{"formula": "monoclinic SeTe₄Zn₅", "sg": "No. 8", "case": "(010) surface, 8.5 Å thick", "xc": "BEEF-vdW", "remark": "doubtful: it includes the strain energy of another functional's geometry", "surface energy [J/m²]": 0.27}
{"formula": "Ag5Cu", "sg": "P4/mmm", "case": "(110) surface, 8.1 Å film", "xc": "SOGGA", "remark": "doubtful: it includes the strain energy of another functional's geometry", "surface energy [J/m²]": 1.27}
{"formula": "monoclinic O₄PtSn", "sg": "No. 12", "case": "nanosheet, thickness of 2 layers", "xc": "r2SCAN+D3(BJ)", "electron affinity [eV]": 5.17}
{"formula": "orthorhombic Cs₂NiPo₂", "sg": "No. 71", "case": "(010) surface, 4.2 Å thick", "xc": "DFT (r2SCAN)", "electron affinity [eV]": 3.32}
{"formula": "cubic GaNb₄S₈", "sg": "No. 216", "xc": "DFT (r2SCAN)", "density of states within about 0.4 eV of the Fermi level [states/eV per atom]": 0.481}
{"formula": "cubic Fe₁₅Mn", "sg": "No. 221", "xc": "DFT (r2SCAN)", "density of states within about 0.4 eV of the Fermi level [states/eV per atom]": 0.784, "spin polarisation near the Fermi level [%]": -60.33, "largest spin moment on one atom [μB]": 3.367}
{"formula": "monoclinic FInSe", "sg": "No. 12", "case": "nanosheet, thickness of 2 layers", "xc": "BEEF-vdW", "electron affinity [eV]": 4.68}
{"formula": "orthorhombic Ag₂In", "sg": "No. 62", "case": "(010) surface, 4.2 Å thick", "xc": "DFT-LDA", "remark": "doubtful: it includes the strain energy of another functional's geometry", "surface energy [J/m²]": 0.99}
{"formula": "Nb2AsP", "sg": "P1", "case": "Mo substituting for Nb (site 1 of 4), 1 in 12", "xc": "DFT (PBEsol)", "calculated gap between filled and empty levels [eV]": 0.000}
{"formula": "SrCuO2", "sg": "Cmcm", "case": "Ag substituting for Sr, 1 in 8", "xc": "MACE-MPA-0 (machine-learned potential)", "substitution energy [eV]": 5.57}
{"formula": "tetragonal AgAl₄CoNi₂", "sg": "No. 123", "case": "neutral Ni vacancy defect, 32-atom host supercell", "xc": "HISS", "density of states within about 0.4 eV of the Fermi level [states/eV per atom]": 0.194, "spin polarisation near the Fermi level [%]": -9.50, "net spin moment of the cell [μB]": 6.468, "largest spin moment on one atom [μB]": 1.571}
{"formula": "monoclinic BiSb₃Se₄Te₂", "sg": "No. 8", "case": "nanosheet, number of layers: 1", "xc": "r2SCAN+D3(BJ)", "formation energy [eV per atom]": -0.18}
{"formula": "monoclinic Mg₂S₅Se₂Te₃Zn₈", "sg": "No. 6", "xc": "hybrid DFT (HSE06)", "hole mass (harmonic mean over directions) [m_e]": 0.369}
{"formula": "monoclinic S₄Se₂Sn₂Zr", "sg": "No. 12", "case": "nanosheet, thickness of 2 layers", "xc": "r2SCAN+D3(BJ)", "electron affinity [eV]": 5.68}
{"formula": "orthorhombic BiMoO₄", "sg": "No. 30", "xc": "DFT-LDA", "density of states within about 0.4 eV of the Fermi level [states/eV per atom]": 0.433, "spin polarisation near the Fermi level [%]": 14.71, "largest spin moment on one atom [μB]": 0.621}
{"formula": "orthorhombic CuFeGe₃Mn", "sg": "No. 74", "xc": "DFT (r2SCAN)", "volume [Å³ per atom]": 15.2}
{"formula": "tetragonal Ag₂InSnTe₄", "sg": "No. 121", "case": "Pb-for-Ag substitution, site fraction 1/8", "xc": "DFT (PBEsol)", "density of states within about 0.4 eV of the Fermi level [states/eV per atom]": 0.285}
{"formula": "rhombohedral GaIn₃P₂Sb₂", "sg": "No. 160", "case": "(112̄0) surface, 10.8 Å thick", "xc": "DFT (r2SCAN)", "ionization potential [eV]": 5.01}
{"formula": "Al₈Ru", "case": "(100)-oriented slab, ≈13-Å-thick layer, film plane {110} in the underlying cubic frame, outermost Al exchanged for Co", "xc": "DFT (r2SCAN)", "density of states within about 0.2 eV of the Fermi level [states/eV per atom]": 0.541, "spin polarisation near the Fermi level [%]": -21.72, "largest spin moment on one atom [μB]": 1.990}
{"formula": "S₂Ta", "case": "nanosheet", "xc": "DFT (r2SCAN)", "lattice constant a [Å]": 3.339, "height between the outermost atoms [Å]": 3.100}
{"formula": "monoclinic Br₂Cs", "sg": "No. 12", "xc": "hybrid DFT (HSE06)", "calculated band gap [eV]": 3.10}
{"formula": "trigonal Al₄Fe₃Mn₂", "sg": "No. 164", "xc": "PET-OMat-S (machine-learned potential)", "formation energy [eV per atom]": -0.24}
{"formula": "trigonal Cr₄Mo₃V₂", "sg": "No. 164", "case": "(101̄0) surface, 7.3 Å thick", "xc": "HSEsol", "calculated band gap [eV]": 0.00}
{"formula": "trigonal Al₃NbTi₂", "sg": "No. 164", "xc": "PET-OMAD-S (machine-learned potential)", "volume [Å³ per atom]": 16.1}